DFT results

NiRhBO5 (P-1, triclinic) was studied in r²SCAN+U (remark: metallic, and in good metals electrons carry most of the heat), where its bulk over shear modulus equals 1.84, its longitudinal sound speed equals 7.29 km/s, its transverse sound speed equals 4.10 km/s, its mean sound speed equals 4.56 km/s, its Debye temperature equals 643 K and its minimum lattice thermal conductivity equals 1.9 W/(m K).
Na3TlPa2Te6 (C2/m, monoclinic) was studied in r²SCAN+rVV10, where its mean Bader basin volume (Na) equals 10.5 Å³, its mean Bader basin volume (Tl) equals 30.9 Å³, its mean Bader basin volume (Pa) equals 23.8 Å³ and its mean Bader basin volume (Te) equals 48.5 Å³.
Within r2SCAN meta-GGA, Cs3TiF7 (P4/mbm, tetragonal) is found to have an electrons per atom (filled shells, Cs 5p) of 5.9, a band centre from the valence band top (filled shells, Cs 5p) of -5.71 eV, an electrons per atom (filled shells, Ti 3d) of 1.8, a band centre from the valence band top (filled shells, Ti 3d) of -4.20 eV, an electrons per atom (filled shells, F 2p) of 5.6 and a band centre from the valence band top (filled shells, F 2p) of -2.80 eV.
Ag14Sn2Te9 (P-1) was studied in r²SCAN+rVV10 shifted to the HSE06 gap, where its computed onset above band gap equals 0.19 eV, its onset of direct absorption at 10 per μm equals 1.45 eV, its direct absorption at 589 nm equals 36 per μm and its efficiency of an ideal solar cell 0.5 μm thick by direct absorption equals 23.2 %.